Calculated properties

At the DFT (PBEsol) level, AlGaPSb in Pmc21 (remark: doubtful: the gap is so narrow that the bands may be inverted) shows a me* of 0.12 mₑ.
At the WC level, YSc2In3N6 in P-3m1, #164 shows a me* of 0.34 mₑ.